First-principles data

Within r²SCAN+rVV10, anatase TiO$_{2}$ co-doped with 1 Dy on Ti and 1 F on O sites per 16 formula units (lowest in energy of the configurations tested, no applied stress, space group Pm) (remark: not checked against measurements; functionals give different space groups) is found to have an effective coordination number of Dy of 5.8, a largest displacement of Dy from its ideal site of 0.02 Å, a largest displacement of O from its ideal site of 0.38 Å and a largest displacement of F from its ideal site of 0.62 Å.